DFT results

Calculations on CH3O(ad) on a Mo(110) slab preloaded with 2.3 C5H4Et groups per nm² (1.75 nm² cell) with rev-vdW-DF2 yield a sum of net atomic Bader charges over the adsorbate of -0.63 e, a Δφ on adsorption of -0.10 eV and a highest unscaled harmonic adsorbate frequency ω_max of 3014 cm⁻¹.
Calculations on HCOO adsorbed on Ru(0001) already carrying 9.8 O adatoms per square nanometre (1.02 nm² cell) with rev-vdW-DF2 yield a sum of net atomic Bader charges over the adsorbate of -0.49 e, a Δφ on adsorption of -0.36 eV and a highest unscaled harmonic adsorbate frequency ω_max of 2985 cm⁻¹.
With r²SCAN+rVV10, we obtain for CF2 on unpassivated InAs(110) (coverage 0.64 per nm², intact) (remark: a bond of the surface opens) an adsorbate charge state from Bader charge analysis (net charge, electron gain negative) of -0.74 e and a vacuum-level change caused by the adsorbate of 0.23 eV.
With r²SCAN+rVV10, we obtain for SiMe3Cl adsorbed on AlN(10-10), with one OH on each top Al and one H on each top N (coverage 1.08 per nm², intact) (remark: the surface is metastable, as it has a lower form) an adsorbate charge state from Bader charge analysis (net charge, electron gain negative) of 0.01 e and a vacuum-level change caused by the adsorbate of -0.50 eV.